Within LDA, a neutral lead-on-tellurium antisite (Pb(Te)) (site 4 of 4) in Pb₆SSeTe₄ (#1) (36-atom supercell, referenced to the pure elements) (remark: doubtful: it includes the strain energy of another functional's geometry) is found to have a formation enthalpy of 1.74 eV.
Within AM05, a neutral zinc interstitial (Znᵢ) in LaZnHfAs₃ (#11) (24-atom supercell, referenced to the pure elements) (remark: doubtful: it includes the strain energy of another functional's geometry) is found to have a formation enthalpy of 0.47 eV.
A neutral molybdenum vacancy (V(Mo)) (3-fold site) in TaNbMo₂C₃ (#160) (28-atom supercell, referenced to the pure elements) was studied in MACE-MPA-0 (machine-learned potential), where its formation enthalpy equals 2.27 eV.
Within HSE, a neutral palladium vacancy (V(Pd)) (next to 4 Pd, 1 Ti and 9 Zn) in TiPd₂Zn₃ (#99) (24-atom supercell, referenced to the pure elements) (remark: doubtful: it includes the strain energy of another functional's geometry) is found to have a formation enthalpy of 1.86 eV.
A neutral aluminum vacancy (V(Al)) (site 1 of 3) in Ga₂Al₃As₄Sb (#44) (30-atom supercell, referenced to the pure elements) was studied in r2SCAN+SOC (remark: doubtful: it includes the strain energy of another functional's geometry), where its formation enthalpy equals 4.28 eV.
Within MACE-MPA-0 (machine-learned potential), a neutral selenium vacancy (Vac(Se)) in VNi₃Se₄ (#215) (32-atom supercell, referenced to the pure elements) is found to have a formation enthalpy of 2.88 eV.
Within HSE, a neutral strontium interstitial (Srᵢ) in Sr₈Sb₅S (#82) (28-atom supercell, referenced to the pure elements) (remark: doubtful: it includes the strain energy of another functional's geometry) is found to have a formation enthalpy of -0.46 eV.
Within HSE, a neutral O interstitial in V2OF4 (P-1) (28-atom cell, from the pure elements) is found to have a formation enthalpy of 0.48 eV.
A neutral potassium interstitial (Kᵢ) in Rb₂KTeH (#123) (40-atom supercell, referenced to the pure elements) was studied in TM (remark: doubtful: it includes the strain energy of another functional's geometry), where its formation enthalpy equals 2.34 eV.
A neutral platinum vacancy (V(Pt)) in Sc₂IrPt (#65) (32-atom supercell, referenced to the pure elements) was studied in HSE (remark: doubtful: it includes the strain energy of another functional's geometry), where its formation enthalpy equals 2.02 eV.
Within GGA-PBEsol, a neutral aluminum vacancy (V(Al)) (11-fold site) in Ir₂CoAl₄ (#166) (28-atom supercell, referenced to the pure elements) is found to have a formation enthalpy of 3.74 eV.
A neutral silicon vacancy (V(Si)) in CaPt₂ZnSi (#129) (30-atom supercell, referenced to the pure elements) was studied in PET-OMAD-S (machine-learned potential), where its formation enthalpy equals 2.01 eV.
A neutral platinum vacancy (V(Pt)) (site 3 of 3) in Ca₂Pt₄CuGe₃ (#115) (30-atom supercell, referenced to the pure elements) was studied in HSE (remark: doubtful: it includes the strain energy of another functional's geometry), where its formation enthalpy equals 1.57 eV.
A neutral iridium vacancy (V(Ir)) in Ir₂AuTe₄ (#227) (56-atom supercell, referenced to the pure elements) was studied in PET-OMAD-S (machine-learned potential), where its formation enthalpy equals 1.51 eV.
A neutral B interstitial in Sc2ZrPd3 (P4/mmm) (24-atom cell, from the pure elements) was studied in r²SCAN, where its formation enthalpy equals -0.58 eV.
A neutral phosphorus vacancy (V(P)) (site 4 of 4) in InGa₆P₇ (#44) (28-atom supercell, referenced to the pure elements) was studied in r²SCAN, where its formation enthalpy equals 3.01 eV.